At the HSE06 ΔSCF on r2SCAN geometries level, a Ga atom (neighbours O at 1.85, 1.89, 1.97 and 2.20 Å; H at 1.71 Å; nearest metal Ga at 2.82 Å; 1.71 Å from the defect) at an O vacancy holding one H (charge +1; as H on metal; the missing O was bonded to 1 In, 1 Ga and 1 Zn; nearest metals Zn at 1.7 Å, Ga at 2.0 Å, In at 2.6 Å, Ga at 3.1 Å and Ga at 3.2 Å) in a-InGaZnO (In:Ga:Zn = 1:3:2) (remark: not checked against measurements; a learned potential made the glass; without the cell's charged background, about 0.2 eV higher per unit of positive charge) shows a core-level Ga 2p binding-energy shift (relative to its element's mean in the defect-free film) of 0.44 eV.